one rhenium atom on an unsupported 1H-NbS2 monolayer with a pair of sulfur vacancies stacked directly above one another in the two faces, at its adsorption site by rev-vdW-DF2 (remark: the same calculation in r2SCAN+rVV10 missed its lab check) => normal distance to the central plane of the 2D layer 1.29 Å
one Fe atom on free-standing monolayer 1H-MoSe2 with a vacancy of one Mo and all its six Se neighbours, at the transition state for passing through by r2SCAN+rVV10 => normal distance to the central plane of the 2D layer 0.08 Å, q_Bader(Fe) 0.43 e, Hirshfeld spin population of Fe, N↑ − N↓ 3.37 Bohr magnetons, total magnetic moment 4 Bohr magnetons, d_min(Fe–Se) 2.43 Å, d_min(Fe–Mo) 2.76 Å
isolated Pb atom on free-standing monolayer h-BN with a four-atom hole (one N and its 3 neighbours) passivated by one H on each of its 6 rim atoms, at the energy maximum along the penetration reaction coordinate by r2SCAN+rVV10 => normal distance to the central plane of the 2D layer 0.04 Å, q_Bader(Pb) 0.05 e, Hirshfeld spin population of Pb, N↑ − N↓ 0.00 Bohr magnetons, total magnetic moment 0.0 Bohr magnetons, d_min(Pb–H) 2.25 Å, d_min(Pb–N) 2.58 Å
Cs single atom + 2 V_Se2 (adjacent columns) in free-standing 1H-MoSe2 monolayer, at its adsorption site by r2SCAN+rVV10 (remark: this method missed its lab check) => normal distance to the central plane of the 2D layer 4.02 Å
single Br atom with free-standing graphene containing one Stone-Wales defect, activated complex for permeation by r2SCAN+rVV10 (remark: bonds of the sheet break open) => d_⊥ from the sheet midplane 0.28 Å, q_Bader(Br) 0.43 e, Br magnetic moment integrated in the PAW sphere 0.00 Bohr magnetons, nearest-neighbour Br(guest)–C(sheet) separation 1.83 Å, max. atomic displacement (sheet) 2.87 Å, strain energy of the sheet 8.71 eV
one O atom on free-standing graphene with a six-atom hole (one ring) whose 6 rim atoms are replaced by O, at the transition state for passing through by r2SCAN+rVV10 (remark: the top is that of leaving the landing site, not of the opening itself; changing places with one of the sheet's atoms may be far easier) => d_⊥ from the sheet midplane 1.32 Å, q_Bader(O) -0.07 e, O magnetic moment integrated in the PAW sphere 1.52 Bohr magnetons, shortest distance from the guest O to the sheet's O 2.68 Å, max. atomic displacement (sheet) 0.04 Å, strain energy of the sheet 0.00 eV
one Pb atom on free-standing monolayer 1H-NbS2 with two S vacancies, one in each face and as close as they can be, where it lands by rev-vdW-DF2 (remark: the same calculation in r2SCAN+rVV10 missed its lab check) => normal distance to the central plane of the 2D layer 2.72 Å